{"compound": "atomic S adsorbed on hydroxylated anatase TiO2(001), with 4.7 terminal OH per nm²", "system": "coverage of 0.78 nm⁻²", "method": "ωB97M-V//r2SCAN+rVV10", "remark": "not checked against measurements; the real surface's reconstruction is left out", "adsorption energy (negative if bound) [eV]": -1.42}
{"compound": "bare C54-phase TiSi2(001)", "system": "reaction Hf(NMe2)4 → Hf(NMe2)3* + NMe2* (Hf(NMe2)4 = tetrakis(dimethylamido)hafnium) at a full inhibitor layer of 3-hexyne (bound by hexyne → C6H9* + H*; 2.6 per nm²), lateral cell area 1.57 nm², under 10 Pa of gas", "method": "transition-state theory on r2SCAN+rVV10", "remark": "not checked against measurements; the slab has a lower form; with estimated vibrations", "log10 of the prefactor of the reaction from the adsorbed state in s⁻¹ (250 °C)": 8.1, "log10 of the rate constant of the reaction from the adsorbed state in s⁻¹ (250 °C)": -16.6}